Calculated properties

gold (Fm-3m), substitutional Ni solute on the Au site at a coherent (111) twin boundary
functional: DFT-r2SCAN
remark: not checked against measurements
segregation energy (on the site nearest the fault plane, negative if bound): 0.052 eV
segregation energy (on the lowest site near the fault, negative if bound): 0.027 eV

aluminum incorporated at one Sc lattice site 2.6 Å beneath the ScSi(010) surface (Sc-terminated), axes c < a < b
functional: r2SCAN+rVV10 on rescaled rev-vdW-DF2 geometries
remark: the same calculation in rev-vdW-DF2 missed its lab check on pure metals; reference state: run without spin, though it may be magnetic
segregation energy (from the like site 4.8 Å deep, negative if this site is favored): 0.05 eV

aluminium (Fm-3m), He interstitial at the (111) intrinsic stacking fault
functional: RPBE on rescaled r2SCAN geometries (VASP)
remark: not checked against measurements
segregation energy (on the lowest site in the fault, negative if bound): -0.265 eV

osmium (P6₃/mmc), Ni_Os at the (0001) I2 stacking fault
functional: RPBE on r2SCAN geometries
remark: not checked against measurements; the reference site may not be converged
segregation energy (on the site nearest the fault plane, negative if bound): -0.274 eV

SiC (P63mc), Sn on Si's site at the double Shockley stacking fault (6,2) on (0001), 4H polytype, Zhdanov numbers counted towards the Si face, charge 0
functional: PBEsol on rescaled r2SCAN geometries (VASP)
remark: not checked against measurements
segregation energy (on the site nearest the fault plane, negative if bound, from the bulk's hexagonal site): 0.037 eV
segregation energy (on the lowest site near the fault, negative if bound, from the bulk's hexagonal site): 0.036 eV

zinc monoxide (P6₃mc), Se substituting for O at the I1 intrinsic stacking fault on (0001), in the q = 0 charge state
functional: DFT-r2SCAN
remark: not checked against measurements
segregation energy (on the site nearest the fault plane, negative if bound): -0.058 eV
segregation energy (on the lowest site near the fault, negative if bound): -0.068 eV
change in the fault energy per 1% of sites (estimated for a dilute random solution): -0.7 mJ/m²

elemental ruthenium (P6₃/mmc), Mn_Ru at the unstable stacking fault along the 1/3[1-100] slip path on (0001)
functional: PBEsol on r2SCAN geometries
remark: not checked against measurements; the reference site may not be converged; this method finds another magnetic state
segregation energy (on the site nearest the fault plane, negative if bound): -0.095 eV

Cu (Fm-3m), Zn on Cu's site at the top of the slip by 1/2[1-10] on (110)
functional: PBEsol on r2SCAN geometries
remark: not checked against measurements
segregation energy (on the site nearest the fault plane, negative if bound): -0.062 eV

titanium(III) nitride (Fm-3m), B dopant at an N lattice site, cation-plane coherent TB on (111),
functional: PBEsol on r2SCAN geometries
remark: not checked against measurements; the reference site may not be converged
segregation energy (on the site nearest the fault plane, negative if bound): -0.003 eV
segregation energy (on the lowest site near the fault, negative if bound): -0.036 eV

Ag (Fm-3m), Ir on Ag's site at the top of the slip by 1/6[11-2] on (111)
functional: DFT-r2SCAN
remark: not checked against measurements
segregation energy (on the site nearest the fault plane, negative if bound): 0.077 eV
segregation energy (on the lowest site near the fault, negative if bound): 0.000 eV
change in the fault energy per 1% of sites (estimated for a dilute random solution): 3.3 mJ/m²

GaN (P63mc), Te on N's site at the extrinsic stacking fault on (0001), charge +1
functional: PBEsol on r2SCAN geometries
remark: not checked against measurements
segregation energy (on the site nearest the fault plane, negative if bound, from the side of the polar fault on which the guest's energy is lower): 0.155 eV
segregation energy (on the lowest site near the fault, negative if bound, from the side of the polar fault on which the guest's energy is lower): -0.027 eV

GaAs (F-43m), Tl on Ga's site at the intrinsic stacking fault on (111), charge 0
functional: PBEsol on rescaled r2SCAN geometries (VASP)
remark: not checked against measurements
segregation energy (on the site nearest the fault plane, negative if bound): -0.029 eV

W substituting for one Si atom at a depth of 0.6 Å in Co/Si-terminated CoSi(100)
functional: r2SCAN+rVV10 on rescaled rev-vdW-DF2 geometries
remark: the same calculation in rev-vdW-DF2 missed its lab check on pure metals; the slab may have a lower magnetic state
segregation energy (from the like site 4.4 Å deep, negative if this site is favored): -0.48 eV

platinum (Fm-3m), Fe_Pt at the ISF on the (111) plane
functional: DFT-r2SCAN
remark: not checked against measurements; this method probably overstates the magnetism
segregation energy (on the site nearest the fault plane, negative if bound): 0.031 eV
segregation energy (on the lowest site near the fault, negative if bound): -0.033 eV

zinc monoselenide (F-43m), substitutional Ag solute on the Zn site at a coherent (111) twin boundary, rotational twin, defect charge q = -1
functional: PBEsol on r2SCAN geometries
remark: not checked against measurements
segregation energy (on the site nearest the fault plane, negative if bound, from the side of the polar fault on which the guest's energy is lower): -0.007 eV

columbium (Im-3m), substitutional Cu solute on the Nb site at a coherent (112) twin boundary, after a lateral shift from the ideal structure
functional: DFT-r2SCAN
remark: not checked against measurements; the reference site may not be converged
segregation energy (on the site nearest the fault plane, negative if bound): -0.098 eV

indium mononitride (P6₃mc), Ti_In at the (0001) I2 stacking fault, in the q = +1 charge state
functional: PBEsol on r2SCAN geometries
remark: not checked against measurements
segregation energy (on the site nearest the fault plane, negative if bound, from the side of the polar fault on which the guest's energy is lower): 0.141 eV
segregation energy (on the lowest site near the fault, negative if bound, from the side of the polar fault on which the guest's energy is lower): 0.008 eV

RuAl (Pm-3m), Ti on Al's site at the antiphase boundary on (110), with a shift of 1/2[1-11], after sliding sideways from the ideal structure
functional: RPBE on r2SCAN geometries
remark: not checked against measurements
segregation energy (on the site nearest the fault plane, negative if bound): -0.024 eV

germanium (Fd-3m), substitutional B on the Ge site at the (111) extrinsic stacking fault, in the q = -1 charge state
functional: HSE06 on r2SCAN geometries (VASP)
remark: not checked against measurements
segregation energy (on the site nearest the fault plane, negative if bound): 0.021 eV
segregation energy (on the lowest site near the fault, negative if bound): 0.017 eV

substitutional Mo at a top-layer Si site of the Si-terminated IrSi(011) surface, b < a < c setting
functional: BEEF-vdW on rescaled rev-vdW-DF2 geometries
remark: the same calculation in rev-vdW-DF2 missed its lab check on pure metals; reference state: a whole plane shifted sideways, so it may depend on the slab's size
segregation energy (from the like site 4.5 Å deep, negative if this site is favored): 0.33 eV

scandium trialuminide (Pm-3m), Al-site Mn at the (111) superlattice intrinsic stacking fault, one half-crystal displaced by 1/3[-1-12] relative to the other
functional: RPBE on r2SCAN geometries
remark: not checked against measurements
segregation energy (on the site nearest the fault plane, negative if bound): -0.148 eV

indium monoarsenide (F-43m), B substituting for In at the (110) antiphase boundary, with an in-plane translation away from the ideal structure, q = 0
functional: PBEsol on r2SCAN geometries
remark: not checked against measurements; the reference site may not be converged
segregation energy (on the site nearest the fault plane, negative if bound): -0.218 eV

O in place of one Al atom 2.9 Å below the Al-terminated NiAl(100) surface, O relaxes off the site
functional: RPBE on rescaled rev-vdW-DF2 geometries
remark: the same calculation in rev-vdW-DF2 missed its lab check on pure metals; run without spin, though it may be magnetic; metastable, as a structure with a displaced host atom lies lower
segregation energy (from the like site 5.7 Å deep, negative if this site is favored): -1.30 eV

gallium(III) antimonide (F-43m), Si substituting for Ga at the (110) antiphase boundary, in the q = +1 charge state
functional: PBEsol on rescaled r2SCAN geometries (VASP)
remark: not checked against measurements
segregation energy (on the site nearest the fault plane, negative if bound): -0.173 eV

gallium monophosphide (F-43m), substitutional Ti solute on the Ga site at a coherent (111) twin boundary, rotational twin, defect charge q = +1
functional: PBEsol on rescaled r2SCAN geometries (VASP)
remark: not checked against measurements; uncertain by about 0.005 eV from the potential step across the fault
segregation energy (on the site nearest the fault plane, negative if bound, from the side of the polar fault on which the guest's energy is lower): -0.054 eV

iridium (Fm-3m), Li_Ir at the unstable stacking fault along the 1/6[11-2] slip path on (111)
functional: PBEsol on r2SCAN geometries
remark: not checked against measurements
segregation energy (on the site nearest the fault plane, negative if bound): -0.130 eV

tantalum disilicide (P6₂22), Ta-site Mg at a (0001) planar stacking fault (SF), one half-crystal displaced by 1/6[2-1-10] relative to the other
functional: RPBE on r2SCAN geometries
remark: not checked against measurements
segregation energy (on the site nearest the fault plane, negative if bound): 0.230 eV
segregation energy (on the lowest site near the fault, negative if bound): 0.075 eV

aluminium arsenide (F-43m), Sb_Al at the ISF on the (111) plane, in the q = 0 charge state
functional: HSE06 on r2SCAN geometries
remark: not checked against measurements
segregation energy (on the site nearest the fault plane, negative if bound): -0.216 eV

molybdenum (Im-3m), Cu_Mo at the unstable stacking fault along the 1/2[1-11] slip path on (110)
functional: PBEsol on r2SCAN geometries
remark: not checked against measurements
segregation energy (on the site nearest the fault plane, negative if bound): -0.678 eV

Al1 Ir1 (Pm-3m), Ti substituting for Al at the (110) antiphase boundary, R = 1/2[1-11], after in-plane sliding away from the ideal structure
functional: DFT-r2SCAN
remark: not checked against measurements
segregation energy (on the site nearest the fault plane, negative if bound): -0.377 eV

zinc telluride (F-43m), substitutional Hg solute on the Zn site at a coherent (111) twin boundary, rotational twin, defect charge q = 0
functional: HSE06 on r2SCAN geometries
remark: not checked against measurements
segregation energy (on the site nearest the fault plane, negative if bound): -0.012 eV

rhenium (P6₃/mmc), B interstitial at the (0001) I2 stacking fault
functional: DFT-r2SCAN
remark: not checked against measurements
segregation energy (on the lowest site in the fault, negative if bound): 0.072 eV